When Ti5AlSiC3 (R3m) is calculated with PBEsol, the mean density of states in a window of roughly ±0.4 eV centred on EF is 0.330 states/eV per atom.
When a neutral W vacancy (next to 8 W) in NbW4 (I4/mmm) (25-atom cell) is calculated with rev-vdW-DF2, the mean density of states in a window of roughly ±0.4 eV centred on EF is 0.592 states/eV per atom.
When the neutral Pd vacancy (VPd) (5-fold site) in tetragonal SrPd2As2 (P4/nmm, #129) (periodic cell with 30 atoms) is calculated with PBE, the mean density of states in a window of roughly ±0.4 eV centred on EF is 0.494 states/eV per atom.
When rhombohedral GaAl (R-3m, #166) is calculated with PBE+D3 (remark: doubtful), the mean density of states in a window of roughly ±0.4 eV centred on EF is 0.371 states/eV per atom.